Computed values

- adsorbed Mo(CO)6 on clean GaN(10-10), intact molecule, surface coverage 1.01 nm^-2: ωB97M-V//r²SCAN+rVV10 (remark: not checked against measurements) ΔE_ads (negative means binding) -2.15 eV
- CH3C(CH3)NH on the Al-terminated (100) surface of NiAl: optB88-vdW//rev-vdW-DF2 (remark: the same calculation in rev-vdW-DF2 missed its lab check) binding energy to the surface (negative if bound) -2.57 eV, ΔE_form with CH4, NH3 and H2 gases as the energy reference 0.51 eV